Computed values

At the DFT (LDA) level, CaF2-type nickel disilicide (+2.25% shear, axes [110] and [001]) shows a lowest zone-center optical phonon frequency (negative if imaginary) of 304.2 cm^-1.

According to SevenNet-0 (machine-learned potential), Ca$_2$TlIO$_6$ [#146] has a lowest zone-center optical phonon frequency (negative if imaginary) of 51.07 cm^-1.

At the DFT (r2SCAN) level, Ca$_2$IrH$_5$ [#107] (in the unit cell of Sr$_2$IrH$_5$) shows a lowest zone-center optical phonon frequency (negative if imaginary) of 105.2 cm^-1.

As measured, GaP0.5As0.5 (alloy, F-43m) has a thermal conductivity of 0.14 W/(cm K), or 14 W/(m K) (polycrystal, 273 K, Te-, Se- or Si-doped, n = 2-4e18 cm-3). According to DFT-PBEsol, Ga2PAs [Pmn21] has a lowest zone-center optical phonon frequency (negative if imaginary) of 71.46 cm^-1, an average κ$_L$ at 300 K of 33.38 W/mK and a mean phonon thermal conductivity κ$_{ph}$ at 300 K, excluding phonon-isotope scattering of 34.15 W/mK.

At the PET-OMAD-S (machine-learned potential) level, Hf2AuCu [P4/mmm] shows a lowest zone-center optical phonon frequency (negative if imaginary) of 82.21 cm^-1.

At the DFT-PBEsol level, ZnHg2TeSSe [#4] shows a lowest zone-center optical phonon frequency (negative if imaginary) of 23.96 cm^-1.

According to DFT (r2SCAN), Mg2Cd2ZnTe5 [R3m] has a lowest zone-center optical phonon frequency (negative if imaginary) of 21.67 cm^-1, an average κ$_L$ at 300 K of 4.784 W/mK, a κ$_L$ (⊥ c, 300 K) of 5.247 W/mK, a lattice thermal conductivity κ$_L$ along c at 300 K of 3.858 W/mK and a mean phonon thermal conductivity κ$_{ph}$ at 300 K, excluding phonon-isotope scattering of 4.903 W/mK.

According to PBEsol+D4, bromine(I) chloride (BrCl) [#63] ((100)-plane biaxial strain: +1%, cell clamped out of plane) (remark: doubtful: it relaxed to a cell whose proportions differ from the given one's by over 8%) has a lowest zone-center optical phonon frequency (negative if imaginary) of 43.36 cm^-1.

At the DFT (r2SCAN) level, NaAg4Br5 [I4/mmm] (on the lattice of NaAg4Cl5) shows a lowest zone-center optical phonon frequency (negative if imaginary) of 14.72 cm^-1, a relative permittivity ε$_r$ (electronic contribution, averaged over directions) of 5.087, a directionally averaged long-wavelength refractive index of 2.255 and a birefringence n$_∥$ − n$_⊥$ relative to the optic axis of -0.035.

According to PET-OMAD-S (machine-learned potential), SrZrPt2Zn2 [P-3m1] has a lowest zone-center optical phonon frequency (negative if imaginary) of 69.44 cm^-1.

At the rVV10 level, TaZr$_2$S$_6$ [#164] (in the unit cell of TaZr$_2$Se$_6$) shows a lowest zone-center optical phonon frequency (negative if imaginary) of 11.74 cm^-1.

Experiment gives RbB2NbO6 (phase not stated) a refractive index of 1.802 (at 589 nm, greatest principal value). According to DFT-PBEsol, RbB$_2$NbO$_6$ [#148] has a lowest zone-center optical phonon frequency (negative if imaginary) of 74.67 cm^-1, a relative permittivity ε$_r$ (electronic contribution, averaged over directions) of 3.686, a directionally averaged long-wavelength refractive index of 1.920 and a birefringence n$_∥$ − n$_⊥$ relative to the optic axis of -0.364.